trigonal In2AlNP2 (#156), neutral Al monovacancy, 24-atom supercell, elemental reference states / LDA (remark: doubtful: it includes the strain energy of another functional's geometry) / formation enthalpy: 2.70 eV